| Compound | Space group | Theory | Result |
|---|---|---|---|
| ScZrPt₄ | F4̄3m, #216 | DFT-PBEsol | lattice constant a 7.426 Å; density 14.87 g/cm³; mean distance to the nearest neighbour 2.774 Å |
| La₂FeCoO₆ | C2/m, #12 | DFT-PBEsol | volume 11.0 Å³/atom |